DFT results

InGa2Al4N7 (space group R3m) | rev-vdW-DF2 | theoretical largest gap near EF 1.395 eV | theoretical energy gap between occupied and unoccupied states 1.395 eV
VTaO4 (vanadium tantalum oxide) (space group P2_1/c), (001) face, 7.5 Å film | PBEsol | E_surf 1.50 J/m2
intermetallic Ta4Mo3 (space group R3m) | r2SCAN | volume per atom 16.8 A^3/atom
CoCrO4 (space group C2/c), Nb substituting for Cr, 1 in 6 | r2SCAN+rVV10 | theoretical largest gap near EF 0.399 eV | theoretical energy gap between occupied and unoccupied states 0.000 eV
intermetallic Zr2RuRh (space group Amm2) | PBEsol | theoretical E_gap 0.00 eV
(100) intermetallic ZrPd2Al5 surface (space group I4/mmm), 6.1 Å film | r2SCAN | E_surf 1.73 J/m2
AsSBr (space group P2_1/m), sheet, 2 layers | HSE06+D3 | ionization potential 6.69 eV
(100) intermetallic TaNb6Mo2 surface (space group C2/m), 19.5 Å film | HSE06 | theoretical E_gap 0.00 eV